Calculated properties

r²SCAN+D4 run on GaSbPo2 (R-3m) finished: net spin moment = 0.00 μ_B/atom
r²SCAN run on Ni3Pd5Se (Amm2) (remark: the magnetic order is undecided) finished: net spin moment = 0.00 μ_B/atom
r²SCAN+rVV10 run on La3MoAs5 (P63/mcm) finished: net spin moment = 0.15 μ_B/atom
r²SCAN run on Ti2FeCoSi (Cm) finished: net spin moment = 0.33 μ_B/atom